| Formula | System | Method | Remark | Bond dissociation energy (BDE) at 0 K [eV] |
|---|---|---|---|---|
| gas-phase dissociation Ti(OtBu)2 → Ti(OtBu) + OtBu | - | r²SCAN-D4//ωB97X-D3(BJ) | not checked against measurements; a ground state's spin is unsure | 5.21 |
| gas-phase dissociation C6H5Br → C6H4Br (SMILES Brc1[c]cccc1) + H | parent molecule: bromobenzene | r²SCAN-D4//ωB97X-D3(BJ) | not checked against measurements | 4.62 |
| gas-phase dissociation MgCl(SMe) → Mg(SMe) + Cl | - | B2GP-PLYP-D3(BJ)//ωB97X-D3(BJ) | not checked against measurements | 4.69 |
| the gas-phase dissociation SF3Cl → SF2Cl + F | - | r²SCAN-D4//ωB97X-D3(BJ) | not checked against measurements | 3.66 |